First-principles data

Within r2SCAN molecular dynamics, the recoil ejection of AlCl3 from the surface of non-crystalline Al2O3 with OH, rearranged, then with added HCl at an areal density of 5.4 nm⁻² (AlCl3 recoiling as a unit along the outward normal, bound to the surface by 1 Al–O bond, its Al initially 1.57 Å below the uppermost atom, 1.11 nm² supercell at 0 K) (remark: not checked against measurements; may be off, as the trajectory didn't conserve energy well; a learned potential made the glass) is found to have an estimated outward kinetic energy of the ejected AlCl3 after a recoil of 5.273 eV of 0.02 eV.